DFT results

DFT-LDA run on bilayer of MoSiGeN4 (N-Si-N-Mo-N-Ge-N from the bottom) sliding from AbBcBbA BcCaCcB to AbBcBbA CaAbAaC stacking, sites lettered from the bottom, anions in capitals (remark: not checked against measurements) finished: peak interlayer shear stress (out of AbBcBbA CaAbAaC stacking) = 576 MPa
r2SCAN+rVV10 run on bilayer of GaSe-type GaInS2 (S-Ga-In-S from the bottom) sliding from AbbA BaaB to AbbA CbbC stacking, sites lettered from the bottom, anions in capitals (remark: not checked against measurements; the shear stress is rough) finished: peak interlayer shear stress (out of AbbA BaaB stacking) = 315 MPa
optB86b-vdW run on a parallel bilayer of BN sliding from Ab Bc to Ab Ca stacking, at +1% biaxial strain, sites lettered from the bottom, anions in capitals (remark: not checked against measurements) finished: maximum interlayer shear stress = 282 MPa